| crystal | functional | remark | substitutional oxygen energy relative to the most stable oxygen state there [eV] | relative energy of interstitial O, referenced to the most stable O state there [eV] |
|---|---|---|---|---|
| oxygen diffusion along the Σ9 (114)[1-10] symmetric tilt grain boundary in bcc Nb | r²SCAN | this method missed its lab check | 0.50 | 0.00 |